| Compound | System | Theory | Remark | E_B(Ni 2p3/2) (E_F = 0, calibrated to one experimental line) [eV] |
|---|---|---|---|---|
| clean NiSi(010) (Pnma setting, b the shortest axis) | surface Ni atom (bonded to 4 Si, and to Zr of the adsorbate; 0.1 Å below the adsorbate-free surface's top heavy atom) beside intact adsorbed Zr(NEtMe)4, adsorbate coverage of 0.44 per nm² | r²SCAN ΔSCF on r²SCAN+rVV10 geometries | its lab check passed, but had no case like this; the thin slab distorts; the surface is metastable, as it has a lower form; partly dissociated, with a bond stretched by over 18%; its calibration, in a metal, may not carry over | 853.09 |